Computed values

r²SCAN with HSE06 band edges predicts that a nitrogen dopant on an oxygen site in Ba4Nb2TeO12 in R3m (9b (0.17, 0.83, 0.33)) has a 300 K emission peak width (FWHM) for capture of a CBM electron by the 0 charge state of 0.70 eV.

r²SCAN with HSE06 band edges gives Ga on Se's site in chalcopyrite AgGaSe2 in I-42d (remark: further charges may be stable) an emission linewidth at 300 K for hole capture by the 0 charge state of 0.24 eV.